Calculations on a neutral W-on-Mn antisite (site 4 of 4) in W3MoMn8 in P3m1 (36-atom cell) with r2SCAN yield an electronic density of states near the Fermi level (within about 0.4 eV) of 1.178 states/eV per atom.
With PBEsol, we obtain for neutral V(Ba) in tetragonal Al7MgBa2 in P-4m2 (30-atom cell) an electronic density of states near the Fermi level (within about 0.4 eV) of 0.355 states/eV per atom.